At the r²SCAN molecular dynamics level, a recoiling B atom in BN [F$\bar{4}$3m] (4-fold coordinated by N, 184 atoms in the cell, 0 K, knock-on direction ≈3° from [110] and 38° from an outward bond vector, B atom 2.5 Å ahead and 0.1 Å off that line) (remark: not checked against measurements; the damage lies in a narrow window, as a stronger kick left none) shows a threshold displacement energy (for any lasting damage) of 26.0 eV and a threshold displacement energy (for a Frenkel pair, not necessarily of the struck atom) of 26.0 eV.
According to r²SCAN molecular dynamics, a recoiling O atom in HfO$_{2}$ (monoclinic baddeleyite, a < b < c, β = 99°, bonded to 4 Hf, 192-atom supercell at 0 K, recoil along [1 0.58 -0.25], 31° from pointing at a bonded neighbour, impact parameter 1.0 Å to the O atom 2.8 Å ahead) (remark: this method missed its lab check in oxides) has a threshold displacement energy (for any lasting damage) of 34.2 eV and a threshold displacement energy (for a Frenkel pair, not necessarily of the struck atom) of 34.2 eV.
At the r²SCAN molecular dynamics level, a recoiling O atom in InGaZnO4 (layered, Ga/Zn-ordered structure, axes b < a < c, bonded to 1 Ga and 3 In, 182-atom cell at 0 K, kicked along [1 -0.25 -0.31], 65° from pointing at a bonded neighbour, on a line that passes 0.7 Å from the O atom 4.5 Å ahead) (remark: this method missed its lab check in oxides; may be off, as a trajectory didn't conserve energy well; may depend on the k-points and the cell's size) shows a threshold displacement energy (for any lasting damage) of 12.5 eV and a threshold displacement energy (for a Frenkel pair, not necessarily of the struck atom) of 12.5 eV.